Calculated properties

According to r²SCAN+rVV10, Ga2BiAs(112) (P-4m2) has a surface energy σ of 0.6 J/m^2.